First-principles data

crystal	space group	case	theory	remark	result
TaW$_{3}$S$_{7}$Te	P3m1	point defect As$_{\mathrm{S}}$ (site 3 of 7), site fraction 1/28	HSE03	-	density of states N(E) averaged over approximately E$_{F}$ ± 0.4 eV 0.251 states/eV per atom
HfTaSi$_{2}$C$_{4}$	P3m1	-	DFT (PBEsol)	-	density of states N(E) averaged over approximately E$_{F}$ ± 0.4 eV 0.255 states/eV per atom
intermetallic AgIn	P6/mmm	point defect Pb$_{\mathrm{Ag}}$, site fraction 1/18	HSE06 hybrid DFT	-	density of states N(E) averaged over approximately E$_{F}$ ± 0.4 eV 0.293 states/eV per atom
Cu9Zn2Ge	P4/mmm	neutral Cu vacancy (site 3 of 4), 48-atom cell	DFT (PBEsol)	-	density of states N(E) averaged over approximately E$_{F}$ ± 0.4 eV 0.301 states/eV per atom
Chevrel-phase SrMo$_{6}$Se$_{8}$	-	point defect Te$_{\mathrm{Se}}$ (3-fold site), site fraction 1/16	DFT-LDA	-	density of states N(E) averaged over approximately E$_{F}$ ± 0.4 eV 0.384 states/eV per atom
intermetallic Mg$_{3}$Zr	P4/mmm	point defect Mg$_{\mathrm{i}}^{0}$, simulation box of 32 atoms	DFT (PBEsol)	-	density of states N(E) averaged over approximately E$_{F}$ ± 0.4 eV 0.572 states/eV per atom
intermetallic CrCo$_{7}$	P$\bar{6}$m2	point defect v$_{\mathrm{Co}}^{0}$ (site 2 of 3), simulation box of 24 atoms	DFT (PBEsol)	doubtful	density of states N(E) averaged over approximately E$_{F}$ ± 0.4 eV 1.131 states/eV per atom; spin polarisation near the Fermi level -29.24 %; net spin magnetic moment per cell 19.29 Bohr magnetons; largest on-site spin moment 1.630 Bohr magnetons
zirconium titanium vanadium carbide Zr$_{2}$Ti$_{3}$VC$_{6}$	P4/mmm	point defect Ta$_{\mathrm{Ti}}$ (site 2 of 2), site fraction 1/12	AM05	-	density of states N(E) averaged over approximately E$_{F}$ ± 0.4 eV 0.294 states/eV per atom
Cu3Au-type VIr$_{3}$	-	point defect In$_{\mathrm{V}}$, site fraction 1/8	r2SCAN meta-GGA	-	density of states N(E) averaged over approximately E$_{F}$ ± 0.4 eV 0.573 states/eV per atom
Pd3CuGa2	C2/c	-	DFT (PBEsol)	-	density of states N(E) averaged over approximately E$_{F}$ ± 0.4 eV 0.266 states/eV per atom
Sr2AuZn4Sn3	C222	Ag substituting for Zn (site 2 of 3), 1 in 12	DFT (PBEsol)	-	density of states N(E) averaged over approximately E$_{F}$ ± 0.4 eV 0.332 states/eV per atom
tantalum vanadium germanide TaVGe	Pnma	-	AM05	-	density of states N(E) averaged over approximately E$_{F}$ ± 0.4 eV 0.484 states/eV per atom
intermetallic Fe$_{5}$Ir$_{4}$	I4/mmm	-	HSE06 hybrid DFT	not the ground state	density of states N(E) averaged over approximately E$_{F}$ ± 0.4 eV 0.504 states/eV per atom; spin polarisation near the Fermi level 9.48 %; largest on-site spin moment 3.410 Bohr magnetons
manganese cobalt germanide MnCo$_{2}$Ge	Fm$\bar{3}$m	point defect Cr$_{\mathrm{Mn}}$, 25% Cr doping	MS-PBEl	-	density of states N(E) averaged over approximately E$_{F}$ ± 0.4 eV 0.337 states/eV per atom; spin polarisation near the Fermi level 91.65 %; net spin magnetic moment per cell 19 Bohr magnetons; largest on-site spin moment 3.166 Bohr magnetons
Ca2PdAu3Ga4	C222	Cd substituting for Au (4-fold site), 1 in 9	SOGGA	-	density of states N(E) averaged over approximately E$_{F}$ ± 0.4 eV 0.419 states/eV per atom
nickel lead arsenide Ni$_{5}$PbAs	P4/mmm	-	rev-vdW-DF2	-	density of states N(E) averaged over approximately E$_{F}$ ± 0.4 eV 0.559 states/eV per atom
hafnium oxide Hf$_{4}$O	C2/c	point defect W$_{\mathrm{Hf}}$ (14-fold site), site fraction 1/24	r2SCAN meta-GGA	-	density of states N(E) averaged over approximately E$_{F}$ ± 0.4 eV 0.556 states/eV per atom
uranium platinum boride UPt$_{4}$B	P6/mmm	-	MGGAC	-	density of states N(E) averaged over approximately E$_{F}$ ± 0.4 eV 0.629 states/eV per atom; spin polarisation near the Fermi level 53.54 %; largest on-site spin moment 2.604 Bohr magnetons
intermetallic Au$_{2}$Ag$_{7}$	P$\bar{6}$2m	-	r²SCAN+SOC	-	density of states N(E) averaged over approximately E$_{F}$ ± 0.4 eV 0.262 states/eV per atom
vanadium sulfide V$_{5}$S$_{4}$	I4/m	-	DFT-LDA	-	density of states N(E) averaged over approximately E$_{F}$ ± 0.4 eV 0.661 states/eV per atom
C40 TaGe$_{2}$	-	-	HSE06 hybrid DFT	-	density of states N(E) averaged over approximately E$_{F}$ ± 0.4 eV 0.263 states/eV per atom; Voigt–Reuss–Hill shear modulus 122.6 GPa; isotropic Young's modulus in the Voigt–Reuss–Hill (VRH) scheme 296.3 GPa; elastic tensor component C$_{11}$ 309.0 GPa; elastic tensor component C$_{12}$ 80.39 GPa; elastic tensor component C$_{13}$ 80.13 GPa
hafnium titanium nitride Hf$_{2}$Ti$_{5}$N$_{7}$	R$\bar{3}$m	-	MS-B86bl	-	density of states N(E) averaged over approximately E$_{F}$ ± 0.4 eV 0.387 states/eV per atom
intermetallic YTiPd$_{6}$	Pmm2	-	WC	-	density of states N(E) averaged over approximately E$_{F}$ ± 0.4 eV 0.503 states/eV per atom
intermetallic CaCu$_{2}$Zn$_{2}$	I4/mmm	point defect v$_{\mathrm{Zn}}^{0}$ (5-fold site), simulation box of 30 atoms	vdW-DF2	-	density of states N(E) averaged over approximately E$_{F}$ ± 0.4 eV 0.443 states/eV per atom
ZrNi4Cu	F-43m	Pd substituting for Ni, 1 in 16	r2SCAN meta-GGA	-	density of states N(E) averaged over approximately E$_{F}$ ± 0.4 eV 0.649 states/eV per atom
intermetallic Co$_{2}$NiAgAl$_{4}$	Cmmm	point defect Al$_{\mathrm{Ni}}^{0}$, simulation box of 32 atoms	r2SCAN meta-GGA	-	density of states N(E) averaged over approximately E$_{F}$ ± 0.4 eV 0.460 states/eV per atom
intermetallic HfTaFe$_{4}$	F$\bar{4}$3m	-	DFT (PBEsol)	-	density of states N(E) averaged over approximately E$_{F}$ ± 0.4 eV 1.065 states/eV per atom; spin polarisation near the Fermi level -19.38 %; largest on-site spin moment 1.676 Bohr magnetons
lanthanum copper oxide LaCuO$_{3}$	Imma	-	r²SCAN+rVV10	-	density of states N(E) averaged over approximately E$_{F}$ ± 0.4 eV 0.239 states/eV per atom
tantalum selenide TaSe$_{4}$	C2/c	point defect Se$_{\mathrm{Ta}}^{0}$, simulation box of 30 atoms	DFT (PBEsol)	-	density of states N(E) averaged over approximately E$_{F}$ ± 0.4 eV 0.281 states/eV per atom
zirconium gallium nitride Zr$_{2}$GaN	P6$_{3}$/mmc	-	HSE06 hybrid DFT	-	density of states N(E) averaged over approximately E$_{F}$ ± 0.4 eV 0.295 states/eV per atom
intermetallic Ti$_{5}$In$_{2}$Bi	I4/mmm	-	HSE06 hybrid DFT	-	density of states N(E) averaged over approximately E$_{F}$ ± 0.4 eV 0.584 states/eV per atom
Au3Ag2	I4/mmm	neutral Ag-on-Au antisite (next to 8 Ag and 4 Au), 25-atom cell	DFT (PBEsol)	-	density of states N(E) averaged over approximately E$_{F}$ ± 0.4 eV 0.245 states/eV per atom